Simulation summary

crystal, space group, case, theory, remark, result
C3H5N9, P-1, at 3 GPa, r²SCAN+D3(BJ)-ATM, -, electron band mass 1.78 m_e
Ge6Si5C3, Cm, uniaxial strain ∥ [001]: +2%, DFT-r2SCAN, -, a 25.58 Å; b 3.569 Å; lattice parameter c 5.258 Å; ρ 4.322 g/cm^3; mean nearest-neighbour (NN) spacing 2.075 Å; minimum first-shell coordination distance d_min of Si 1.917 Å
KAg2PCl6, R3, +2% isotropic strain within the (0001) plane, DFT-PBEsol, -, electron band mass 1.21 m_e
InGa3Al3As7, R3m, -, DFT (LDA), -, average volume per atom 23.0 Å^3/atom
WRu6, Immm, -, WC, -, electronic DOS in a window of about ±0.2 eV centered on the Fermi energy 0.999 states/eV per atom
V2Pt3, I4/mmm, -, SCAN, doubtful: it includes the strain energy of another functional's geometry, ΔE_f -0.76 eV per atom
In8AlGaP6Bi4, C2, -, DFT-PBEsol, -, ΔE_f -0.05 eV per atom
Pb2Mg4SSe5, P3m1, -, DFT-PBEsol, -, hole effective mass m_h* harmonically averaged over directions 1.044 m_e
CoNi2Cu2, P-3m1, -, MACE-MPA-0 (machine-learned potential), -, wavenumber of the lowest-lying optical phonon at the Brillouin zone centre (negative if imaginary) 75.15 1/cm
WMoO6, P3m1, -, DFT (LDA), -, theoretical E_g^dir 1.829 eV
InB4N5, I-4, -, SevenNet-l3i5 (machine-learned potential), -, average volume per atom 7.5 Å^3/atom
Sr2Ti2Sb2OF2, I4/mmm, +0.75% isotropic strain within the (001) plane, DFT-r2SCAN, -, average volume per atom 19.8 Å^3/atom